First-principles data

The neutral point defect V_Tl in InK2O4Tl in P2/m, No. 10 (calculated in a cell of 32 atoms) was studied in r²SCAN+D3(BJ)-ATM, where its net spin magnetisation per cell equals 3 μ_B and its maximum spin magnetic moment on a single atom equals 0.479 μ_B.

Within r²SCAN0, Ba substituting for Rb in Cs3RbCu2As2 in Pm (1 in 4) (remark: doubtful: the k-mesh, or the interpolation on it, may be too coarse) is found to have a computed maximum bandgap in the neighbourhood of the Fermi energy of 1.229 eV, a net spin magnetisation per cell of 1 μ_B and a maximum spin magnetic moment on a single atom of 0.029 μ_B.

the CrMo2W(110) surface in P4mm, No. 99 (slab thickness = 6.5 Å) was studied in hybrid DFT (HSE06), where its computed Eg equals 0.0 eV.

the C2CsK(010) surface in Pnma, No. 62 (slab thickness = 14.6 Å) was studied in DFT (PBEsol), where its surface energy per unit area equals 0.3 J m⁻².

Within DFT (LDA), the point defect Sn_Hf in zircon-type HfO4Si (1 of 6 replaced) (remark: doubtful: it includes the strain energy of another functional's geometry) is found to have a substitution energy E_sub of 6.6 eV.

A neutral Mg-on-Ge antisite in MgAg2GeTe4 in I-42m (32-atom cell, from the pure elements) was studied in DFT (PBEsol), where its E_f equals -0.7 eV.

Within hybrid DFT (HSE06), the point defect Gd_In in zinc-blende InSb (with 12.5% gadolinium) is found to have a computed maximum bandgap in the neighbourhood of the Fermi energy of 0.564 eV, a computed energy gap between occupied and unoccupied states of 0.564 eV, a net spin magnetisation per cell of 7 μ_B and a maximum spin magnetic moment on a single atom of 6.923 μ_B. Experimentally, undoped InSb (zincblende, F-43m) has a band gap of 0.18 eV (298 K).

Within DFT (r2SCAN), Cl5Cs2GeI in I4mm, No. 107 is found to have a mean atomic volume of 33 Å3/atom.

The point defect As_S in K2Na2SSe in P4mm, No. 99 (1 of 4 replaced) was studied in SevenNet-l3i5 (machine-learned potential), where its substitution energy E_sub equals 2.5 eV.

The point defect Pb_Sn (site 1 of 3) in GeSi6Sn3 in Cm, No. 8 (1 of 9 replaced) was studied in DFT (LDA), where its substitution energy E_sub equals 0.7 eV.

Within HSEsol, the Ba2Bi2Mg(100) surface in Cmc21, No. 36 (slab thickness = 7.5 Å) is found to have a computed Eg of 0.4 eV.

Within DFT (PBEsol), the Ag3CuIn(100) surface in Pnma, No. 62 (slab thickness = 7.0 Å) is found to have a density of states within about 0.2 eV of the Fermi energy of 0.341 states/eV per atom.